First-principles data

Q: What does HSE06-D3//r2SCAN+rVV10 give for CH2F2 on the Si(100)-(2×1):H surface, one H on every dimer atom (coverage 0.85 × 10¹⁴ cm⁻², molecular state) (remark: not checked against measurements)?
A: The adsorption energy (negative if bound) is -0.18 eV.

Q: What does r2SCAN on HSE06 geometries give for Cr on Si's site in β-Si3N4 [P63/m] (charge +1, spin 1/2, about Cs symmetry, nucleus: Si with 4 N at 1.72 to 1.76 Å, 2.96 Å from the atom with the most spin, mean of 2 alike) (remark: the isotropic part lacks core polarization)?
A: The isotropic ²⁹Si hyperfine coupling a is -23.0 MHz and the axial ²⁹Si hyperfine coupling b (A∥ = a + 2b) is -1.97 MHz.

Task: estimate the DFT (r2SCAN) result for an In atom (bonded to 6 O; 3.89 Å from the defect) at an O vacancy (charge 0; the missing O was bonded to 2 In and 1 Ga; nearest metals Ga at 1.6 Å, In at 1.7 Å, In at 2.2 Å, Zn at 3.8 Å and In at 3.9 Å) in amorphous oxide with a metal composition of In:Ga:Zn = 2:1:1 (remark: such values missed their lab check, which had only other elements; a learned potential made the glass).
Answer: quadrupole coupling C_Q of ¹¹⁵In 161 MHz and field-gradient asymmetry η 0.66

Task: estimate the DD-PBE0 on HSE06 geometries result for Al on Hf's site in HfO2 [Pca21] (charge +1, spin 1, about C1 symmetry, nucleus: O with 3 Hf at 2.00 to 2.22 Å, 2.67 Å from the atom with the most spin) (remark: a lower, rearranged state exists; the electron may be partly the host's own).
Answer: isotropic ¹⁷O hyperfine coupling a -4.92 MHz, axial ¹⁷O hyperfine coupling b (A∥ = a + 2b) -4.79 MHz, quadrupole coupling eQVzz/h of ¹⁷O 1.77 MHz and net spin on the atom (in its Voronoi cell) 0.054 electrons

Task: estimate the r2SCAN+rVV10 result for Hf adatom on free-standing 1L 1H-WS2 with one top-face S atom exchanged for O (transition state for permeation through the layer).
Answer: height above the sheet's mid-plane 0.69 Å, Bader charge of Hf 1.81 e, Hirshfeld moment of Hf 0.00 μB, net spin moment 0 μB, shortest Hf-O distance 1.96 Å and shortest Hf-S distance 2.50 Å

Task: estimate the LC-ωPBE-D3(BJ)/SMD//B3LYP-D4 with no outer waters result for the aqueous conversion of [Co(HPO4)(H2O)5] (octahedral, quartet, ligand bound by 1 phosphoryl O, protonated at phosphoryl O) to [Co(HPO4)(H2O)4] (octahedral, quartet, ligand bound by 2 phosphoryl O, protonated at phosphoryl O) (balanced by liquid water; ligand, in any protonation state: phosphate) (remark: not checked against measurements; a structure keeps a stray imaginary mode).
Answer: standard Gibbs energy change at 25 °C 7.7 kJ/mol

Q: What does r2SCAN with semicore states give for an O atom (bonded to 1 In, 1 Ga and 1 Zn at 1.85 to 2.08 Å) in low-density non-crystalline InGaZnO4 (mass density 5.24 g/cm³) (no defects, quench #8) (remark: such values missed their lab check; a learned potential made the glass)?
A: The quadrupole coupling C_Q of ¹⁷O is 4.74 MHz.

Q: What does PBE0-D3(BJ)/SMD//B3LYP-D4 give for the aqueous cleavage of the Si-O bond of Si(OSiH3)2(CH3)-OSiH3 (a cluster model of a low-k organosilicate) by HO2⁻ (keeping its O-O bond) (3 extra explicit H2O, [etchant] = 1 M, associative pathway) (remark: this method missed its lab check; the change with temperature is unreliable)?
A: The log10 of the Eyring rate per bond in s⁻¹ (80 °C, 1 mol/L of etchant) is 2.2.

Task: estimate the transition-state theory on optB88-vdW//r2SCAN+rVV10 result for MoCl5 adsorbed on a full inhibitor layer of trimethoxy(propyl)silane (bound by Si(nPr)(OMe)3 → SiC6H15O3* + ½ H2; 1.9 per nm²) on clean ruthenium (0001) surface (supercell area of 1.57 nm²) (remark: not checked against measurements; its electronic state is in doubt; the inhibitors move aside, over an unknown barrier; with estimated vibrations).
Answer: Arrhenius activation energy of molecular desorption (400 °C) 3.63 eV, log10 of the rate constant of molecular desorption in s⁻¹ (250 °C) -16.4, log10 of the rate constant of molecular desorption in s⁻¹ (400 °C) -8.6 and log10 of the rate constant of molecular desorption in s⁻¹ (550 °C) -3.6

Q: What does r2SCAN with HSE06 band edges give for H on O's site in beta-Ga2O3 [C2/m] (on the 4i site with 3 Ga neighbours at a mean 1.87 Å, with the pure elements as reservoirs) (remark: not checked against measurements)?
A: The formation energy with Fermi level in mid gap is 3.17 eV and the most stable charge with Fermi level in mid gap is 1 e.

Q: What does RPBE ΔSCF on r2SCAN+rVV10 geometries give for a Xe atom (bonded to Ti of the surface) of reacted XeF2 (split into Xe (on Ti) and 2 × F (on Ti)) on bare TiN(100) (coverage 0.86 per nm²) (remark: not checked against measurements; other products may be lower; the hole is probably overscreened in this small cell)?
A: The core-level Xe 3d5/2 binding-energy shift (relative to Xe bonded to 2 F in gaseous XeF2, after adding the adsorbate-free surface's work function) is -5.46 eV.

Task: estimate the r2SCAN + a Boltzmann size-effect model result for orthorhombic W2CoB2 [Immm] ((110) single crystal, in-plane transport perpendicular to [1-11], fully diffuse surface scattering (p = 0)) (remark: not checked against measurements; its bulk resistivity comes from a calculation that missed its lab check).
Answer: thin-film resistivity at 295 K (5 nm thick) 29.8 μΩ cm, thin-film resistivity at 295 K (10 nm thick) 24.2 μΩ cm and thin-film resistivity at 295 K (20 nm thick) 21.3 μΩ cm

Task: estimate the r2SCAN+rVV10 result for a Hf atom (bonded to 4 Br, and to W of the surface) of intact adsorbed HfBr4 on adsorbate-free W(110) (at a coverage of 0.88/nm²) (remark: at best metastable, as a reacted form is lower).
Answer: shortest bond length Hf-Br 2.65 Å, longest bond length Hf-Br 2.71 Å, bond length Hf-W (to the surface) 2.53 Å and height above the adsorbate-free surface's top heavy atom 2.3 Å

Task: estimate the unimolecular rate theory on PBE0-D3(BJ) result for gaseous WO3 (10 Pa in N2 diluent (100 Pa)) (remark: the same calculation in ωB97M-V missed its lab check on main-group rates; the fastest channel needs a change of spin, so may be far slower).
Answer: log10 of an upper bound on the total one-step unimolecular decomposition rate in s⁻¹ (100 °C) -67.3, log10 of an upper bound on the total one-step unimolecular decomposition rate in s⁻¹ (200 °C) -50.3, log10 of an upper bound on the total one-step unimolecular decomposition rate in s⁻¹ (300 °C) -39.3 and log10 of an upper bound on the total one-step unimolecular decomposition rate in s⁻¹ (400 °C) -31.6

Q: What does r2SCAN+rVV10//rev-vdW-DF2 give for the reaction MoOCl3(g) + 3/2 H2O(g) → Mo(s) + 5/4 O2(g) + 3 HCl(g) (remark: this method missed its lab check, putting depositions too far uphill)?
A: The electronic reaction energy is 6.68 eV, the reaction free energy with each gas at 1 bar (200 °C) is 5.52 eV, the reaction free energy with each gas at 1 bar (300 °C) is 5.34 eV and the reaction free energy with each gas at 1 bar (400 °C) is 5.15 eV.

Q: What does DLPNO-CCSD(T)/CBS//B3LYP-D4 plus ωB97M-V/SMD solvation give for the aqueous reaction H2O + SiH(GeH3)(SiH3)2 → SiH(OH)(GeH3)(SiH3) + SiH4 (undissociated molecules at 1 mol/L in pure water, no explicit solvent) (remark: checked against only a few measurements)?
A: The Gibbs energy of reaction at 25 °C is -54.7 kJ/mol.